Simulation summary

Crystal & Space group & Theory & Compression modulus [GPa] \\
\hline
LaAc2GaN3 & Cmc21 & r²SCAN & 99 \\
double perovskite La$_{2}$NiTiO$_{6}$ & - & r²SCAN & 169 \\